Simulation summary

- 4H-AlN, titanium replacing aluminum, Wyckoff 2a (0, 0, 0), at the chemical potential limit that most favors the defect: r2SCAN with HSE06 band edges formation energy with the Fermi level at midgap 0.84 eV
- hexagonal ZnTiO<sub>3</sub>, niobium replacing titanium, under the most favorable growth conditions for the defect: r2SCAN with HSE06 band edges formation energy with the Fermi level at midgap -0.87 eV
- Ba<sub>6</sub>SnNb<sub>4</sub>O<sub>18</sub> (No. 166), niobium on the tin site, under the most favorable growth conditions for the defect: r2SCAN with HSE06 band edges (remark: further charges may be stable) formation energy with the Fermi level at midgap -0.85 eV
- tetragonal double perovskite Sr<sub>2</sub>GaSbO<sub>6</sub>, magnesium replacing gallium, under the most favorable growth conditions for the defect: r2SCAN with HSE06 band edges formation energy with the Fermi level at midgap 0.11 eV
- BaZrF<sub>6</sub> (No. 67), lanthanum replacing barium, under the most favorable growth conditions for the defect: r2SCAN with HSE06 band edges (remark: further charges may be stable) formation energy with the Fermi level at midgap -1.84 eV
- Ag2ZnSiSe4 (I-4), Mn on Zn's site, in the growth that favours it most: r2SCAN with HSE06 band edges formation energy with the Fermi level at midgap 0.01 eV
- orthorhombic CaF<sub>2</sub>, native fluorine interstitial, under the most favorable growth conditions for the defect: r2SCAN with HSE06 band edges formation energy with the Fermi level at midgap 0.00 eV
- ilmenite-type MgSnO<sub>3</sub>, gadolinium replacing magnesium, under the most favorable growth conditions for the defect: r2SCAN with HSE06 band edges (remark: further charges may be stable) formation energy with the Fermi level at midgap 0.09 eV
- Ba<sub>3</sub>ZnPtO<sub>6</sub> (No. 167), platinum on the zinc site, under the most favorable growth conditions for the defect: r2SCAN with HSE06 band edges formation energy with the Fermi level at midgap 0.18 eV
- frankdicksonite (BaF<sub>2</sub>), manganese replacing barium, under the most favorable growth conditions for the defect: r2SCAN with HSE06 band edges formation energy with the Fermi level at midgap 1.28 eV
- Bi<sub>2</sub>MgO<sub>4</sub> (No. 12), nickel replacing magnesium, under the most favorable growth conditions for the defect: r2SCAN with HSE06 band edges formation energy with the Fermi level at midgap 0.16 eV
- CuGa<sub>3</sub>As<sub>2</sub>Se<sub>2</sub> (No. 115), manganese replacing copper, under the most favorable growth conditions for the defect: r2SCAN with HSE06 band edges (remark: further charges may be stable) formation energy with the Fermi level at midgap 0.21 eV